compound	case	functional	remark	result
AsH3 on an initially clean (110) surface of NiAl	coverage 1.08 per nm², intact	r2SCAN+rVV10	at best metastable, as a reacted form is lower in r2SCAN+rVV10	deformation energy of the substrate 0.20 eV; E(adsorbate in adsorbed geometry) − E(relaxed free adsorbate) 0.05 eV; interaction energy between the distorted adsorbate and distorted surface -1.00 eV; nonlocal vdW term of the adsorption energy -0.21 eV; ZPE change on adsorption 0.06 eV; highest harmonic vibrational frequency of the adsorbate 2182 1/cm
iPrOH adsorbed on bare Si(100), with buckled dimers (p(2×2))	coverage 0.85 per nm², intact	r2SCAN+rVV10	-	deformation energy of the substrate 0.18 eV; E(adsorbate in adsorbed geometry) − E(relaxed free adsorbate) 0.14 eV; interaction energy between the distorted adsorbate and distorted surface -1.73 eV; nonlocal vdW term of the adsorption energy -0.29 eV
HfCp2Cl2 adsorbed on amorphous Si2N2O with 1.7 NH2, 3.4 OH and 3.4 NH per nm²	coverage 0.85 per nm², intact	r2SCAN+rVV10	one small patch, and a learned potential made the glass; the surface is metastable, as it has a lower form	deformation energy of the substrate 0.07 eV; E(adsorbate in adsorbed geometry) − E(relaxed free adsorbate) 0.02 eV; interaction energy between the distorted adsorbate and distorted surface -1.03 eV; nonlocal vdW term of the adsorption energy -0.56 eV
HNMe2 adsorbed on a free monolayer of MoS2	coverage 0.72 per nm², intact	r2SCAN+rVV10	-	deformation energy of the substrate 0.00 eV; E(adsorbate in adsorbed geometry) − E(relaxed free adsorbate) 0.00 eV; interaction energy between the distorted adsorbate and distorted surface -0.39 eV; nonlocal vdW term of the adsorption energy -0.24 eV
W(CO)6 on Ge(100)-(2×1) with each dimer atom capped by a single Cl	coverage 0.78 per nm², intact	r2SCAN+rVV10	-	deformation energy of the substrate 0.15 eV; E(adsorbate in adsorbed geometry) − E(relaxed free adsorbate) 0.00 eV; interaction energy between the distorted adsorbate and distorted surface -0.65 eV; nonlocal vdW term of the adsorption energy -0.49 eV
NH2 adsorbed on hydroxylated α-Al2O3(0001), with 15.3 bridging OH per nm²	coverage 0.73 per nm², intact	r2SCAN+rVV10	-	deformation energy of the substrate 0.05 eV; E(adsorbate in adsorbed geometry) − E(relaxed free adsorbate) 0.01 eV; interaction energy between the distorted adsorbate and distorted surface -0.47 eV; nonlocal vdW term of the adsorption energy -0.09 eV; ZPE change on adsorption 0.07 eV; highest harmonic vibrational frequency of the adsorbate 3450 1/cm
Pt(MeCp)Me3 adsorbed on hydroxylated wurtzite ZnO(10-10), with 3.0 terminal OH, 3.0 bridging OH and 3.0 H2O per nm²	coverage 0.75 per nm², intact	r2SCAN+rVV10	-	deformation energy of the substrate 0.02 eV; E(adsorbate in adsorbed geometry) − E(relaxed free adsorbate) 0.01 eV; interaction energy between the distorted adsorbate and distorted surface -0.76 eV; nonlocal vdW term of the adsorption energy -0.47 eV
SnMe4 adsorbed on α-cristobalite SiO2(101) with 4.9 single silanols per nm²	coverage 0.61 per nm², intact	r2SCAN+rVV10	-	deformation energy of the substrate 0.05 eV; E(adsorbate in adsorbed geometry) − E(relaxed free adsorbate) 0.03 eV; interaction energy between the distorted adsorbate and distorted surface -0.58 eV; nonlocal vdW term of the adsorption energy -0.30 eV
MoOCl4 adsorbed on bare Cu(111)	coverage 1.14 per nm², intact	r2SCAN+rVV10	at best metastable, as a reacted form is lower in r2SCAN+rVV10	deformation energy of the substrate 0.10 eV; E(adsorbate in adsorbed geometry) − E(relaxed free adsorbate) 0.57 eV; interaction energy between the distorted adsorbate and distorted surface -3.67 eV; nonlocal vdW term of the adsorption energy -0.74 eV; ZPE change on adsorption 0.00 eV; highest harmonic vibrational frequency of the adsorbate 1050 1/cm
HCHO adsorbed on hydroxylated m-HfO2(-111), 2.3 terminal + 2.3 bridging OH nm⁻²	coverage 0.76 per nm², intact	r2SCAN+rVV10	a bond of the surface opens	deformation energy of the substrate 1.59 eV; E(adsorbate in adsorbed geometry) − E(relaxed free adsorbate) 1.63 eV; interaction energy between the distorted adsorbate and distorted surface -4.75 eV; nonlocal vdW term of the adsorption energy -0.21 eV; ZPE change on adsorption 0.17 eV; highest harmonic vibrational frequency of the adsorbate 2993 1/cm
hexafluorobutadiene adsorbed on bare InP(110)	coverage 0.68 per nm², intact	r2SCAN+rVV10	-	deformation energy of the substrate 1.01 eV; E(adsorbate in adsorbed geometry) − E(relaxed free adsorbate) 4.15 eV; interaction energy between the distorted adsorbate and distorted surface -6.42 eV; nonlocal vdW term of the adsorption energy -0.40 eV
HfCp(NMe2)3 adsorbed on Ir(111), with a quarter layer of O in fcc hollows (2×2)	coverage 0.98 per nm², intact	r2SCAN+rVV10	-	deformation energy of the substrate 0.36 eV; E(adsorbate in adsorbed geometry) − E(relaxed free adsorbate) 2.29 eV; interaction energy between the distorted adsorbate and distorted surface -5.01 eV; nonlocal vdW term of the adsorption energy -1.30 eV
SiMe3(NMe2) adsorbed on bare rutile TiO2(110)	coverage 0.87 per nm², intact	r2SCAN+rVV10	-	deformation energy of the substrate 0.43 eV; E(adsorbate in adsorbed geometry) − E(relaxed free adsorbate) 0.37 eV; interaction energy between the distorted adsorbate and distorted surface -1.97 eV; nonlocal vdW term of the adsorption energy -0.63 eV
acetone adsorbed on bare TiN(100)	coverage 0.86 per nm², intact	r2SCAN+rVV10	-	deformation energy of the substrate 1.28 eV; E(adsorbate in adsorbed geometry) − E(relaxed free adsorbate) 2.78 eV; interaction energy between the distorted adsorbate and distorted surface -5.39 eV; nonlocal vdW term of the adsorption energy -0.36 eV
hydroxylated monoclinic ZrO2(-111) (4.5 bridging OH per nm²) with adsorbed SO2	coverage 0.75 per nm², intact	r2SCAN+rVV10	a bond of the surface opens	deformation energy of the substrate 2.22 eV; E(adsorbate in adsorbed geometry) − E(relaxed free adsorbate) 0.45 eV; interaction energy between the distorted adsorbate and distorted surface -4.54 eV; nonlocal vdW term of the adsorption energy -0.31 eV; ZPE change on adsorption 0.08 eV; highest harmonic vibrational frequency of the adsorbate 985 1/cm
atomic H adsorbed on clean Mo(110)	coverage 0.89 per nm²	r2SCAN+rVV10	-	deformation energy of the substrate 0.02 eV; interaction energy between the distorted adsorbate and distorted surface -3.17 eV; nonlocal vdW term of the adsorption energy -0.04 eV; ZPE change on adsorption 0.17 eV; highest harmonic vibrational frequency of the adsorbate 1162 1/cm
CoCp2 adsorbed on bare Rh(111)	coverage 1.01 per nm², intact	r2SCAN+rVV10	the clean slab may have lower forms	deformation energy of the substrate 0.21 eV; E(adsorbate in adsorbed geometry) − E(relaxed free adsorbate) 0.70 eV; interaction energy between the distorted adsorbate and distorted surface -2.97 eV; nonlocal vdW term of the adsorption energy -0.78 eV
MeOH adsorbed on Ru(0001), with a full layer of H in fcc hollows	coverage 0.99 per nm², intact	r2SCAN+rVV10	-	deformation energy of the substrate 0.02 eV; E(adsorbate in adsorbed geometry) − E(relaxed free adsorbate) 0.00 eV; interaction energy between the distorted adsorbate and distorted surface -0.33 eV; nonlocal vdW term of the adsorption energy -0.20 eV; ZPE change on adsorption 0.03 eV; highest harmonic vibrational frequency of the adsorbate 3780 1/cm
AlCl3 adsorbed on the clean C54 TiSi2(001) surface	coverage 0.64 per nm², intact	r2SCAN+rVV10	the thin slab distorts; the surface is metastable, as it has a lower form; at best metastable, as a reacted form is lower in r2SCAN+rVV10; a bond of the surface opens	deformation energy of the substrate 0.66 eV; E(adsorbate in adsorbed geometry) − E(relaxed free adsorbate) 2.74 eV; interaction energy between the distorted adsorbate and distorted surface -6.42 eV; nonlocal vdW term of the adsorption energy -0.45 eV; ZPE change on adsorption 0.01 eV; highest harmonic vibrational frequency of the adsorbate 377 1/cm
tBuOH adsorbed on β-Si3N4(0001) with 6.0 NH2 and 6.0 NH per nm²	coverage 0.67 per nm², intact	r2SCAN+rVV10	-	deformation energy of the substrate 0.41 eV; E(adsorbate in adsorbed geometry) − E(relaxed free adsorbate) 0.03 eV; interaction energy between the distorted adsorbate and distorted surface -1.07 eV; nonlocal vdW term of the adsorption energy -0.32 eV
BuSH adsorbed on bare θ-TaN(0001), ending in Ta	coverage 1.12 per nm², intact	r2SCAN+rVV10	the surface is metastable, as it has a lower form; at best metastable, as a reacted form is lower in r2SCAN+rVV10	deformation energy of the substrate 0.08 eV; E(adsorbate in adsorbed geometry) − E(relaxed free adsorbate) 0.13 eV; interaction energy between the distorted adsorbate and distorted surface -2.80 eV; nonlocal vdW term of the adsorption energy -0.55 eV
SiCl4 adsorbed on fluorinated hexagonal La2O3(0001), with 15.0 F per nm²	coverage 0.83 per nm², intact	r2SCAN+rVV10	one of several forms of this termination; the surface is metastable, as it has a lower form	deformation energy of the substrate 0.01 eV; E(adsorbate in adsorbed geometry) − E(relaxed free adsorbate) 0.02 eV; interaction energy between the distorted adsorbate and distorted surface -0.64 eV; nonlocal vdW term of the adsorption energy -0.35 eV; ZPE change on adsorption 0.02 eV; highest harmonic vibrational frequency of the adsorbate 625 1/cm
SiH2I2 adsorption on AlN(0001) covered by NH2 on 0.75 and NH3 on 0.25 of the top Al atoms	coverage 1.00 per nm², intact	r2SCAN+rVV10	the slab has an unscreened polarization field	deformation energy of the substrate 0.00 eV; E(adsorbate in adsorbed geometry) − E(relaxed free adsorbate) 0.00 eV; interaction energy between the distorted adsorbate and distorted surface -0.43 eV; nonlocal vdW term of the adsorption energy -0.30 eV; ZPE change on adsorption 0.01 eV; highest harmonic vibrational frequency of the adsorbate 2256 1/cm
HfCp(NMe2)3 adsorbed on a free sheet of graphene	coverage 0.77 per nm², intact	r2SCAN+rVV10	-	deformation energy of the substrate 0.00 eV; E(adsorbate in adsorbed geometry) − E(relaxed free adsorbate) 0.12 eV; interaction energy between the distorted adsorbate and distorted surface -0.79 eV; nonlocal vdW term of the adsorption energy -0.58 eV
atomic O adsorbed on bare NiSi(010), in the setting Pnma, whose b is the shortest axis	coverage 0.89 per nm²	r2SCAN+rVV10	the thin slab distorts; the surface is metastable, as it has a lower form; a bond of the surface opens	deformation energy of the substrate 0.36 eV; interaction energy between the distorted adsorbate and distorted surface -6.91 eV; nonlocal vdW term of the adsorption energy -0.09 eV; ZPE change on adsorption 0.08 eV; highest harmonic vibrational frequency of the adsorbate 695 1/cm
TiCl4 on hydroxylated β-Ga2O3(010) (5.8 terminal and 5.8 bridging OH per nm²)	coverage 0.73 per nm², intact	r2SCAN+rVV10	-	deformation energy of the substrate 1.06 eV; E(adsorbate in adsorbed geometry) − E(relaxed free adsorbate) 1.66 eV; interaction energy between the distorted adsorbate and distorted surface -4.57 eV; nonlocal vdW term of the adsorption energy -0.46 eV; ZPE change on adsorption 0.02 eV; highest harmonic vibrational frequency of the adsorbate 429 1/cm
HCl adsorbed on bare Ni(111)	coverage 1.20 per nm², intact	r2SCAN+rVV10	at best metastable, as a reacted form is lower in r2SCAN+rVV10	deformation energy of the substrate 0.04 eV; E(adsorbate in adsorbed geometry) − E(relaxed free adsorbate) 0.00 eV; interaction energy between the distorted adsorbate and distorted surface -0.36 eV; nonlocal vdW term of the adsorption energy -0.17 eV; ZPE change on adsorption 0.02 eV; highest harmonic vibrational frequency of the adsorbate 2775 1/cm
tBuNH2 adsorbed on Si0.5Ge0.5(100)-(2×1), with one H on each dimer atom	coverage 0.82 per nm², intact	r2SCAN+rVV10	one random arrangement of the alloy	deformation energy of the substrate 0.01 eV; E(adsorbate in adsorbed geometry) − E(relaxed free adsorbate) 0.00 eV; interaction energy between the distorted adsorbate and distorted surface -0.36 eV; nonlocal vdW term of the adsorption energy -0.25 eV
AlMe3 adsorbed on fluorinated bixbyite Y2O3(111), with 9.3 F per nm²	coverage 0.52 per nm², intact	r2SCAN+rVV10	one of several forms of this termination	deformation energy of the substrate 0.31 eV; E(adsorbate in adsorbed geometry) − E(relaxed free adsorbate) 0.58 eV; interaction energy between the distorted adsorbate and distorted surface -3.09 eV; nonlocal vdW term of the adsorption energy -0.37 eV
SiMe3F adsorbed on bare W(110)	coverage 0.88 per nm², intact	r2SCAN+rVV10	-	deformation energy of the substrate 0.05 eV; E(adsorbate in adsorbed geometry) − E(relaxed free adsorbate) 0.06 eV; interaction energy between the distorted adsorbate and distorted surface -0.81 eV; nonlocal vdW term of the adsorption energy -0.40 eV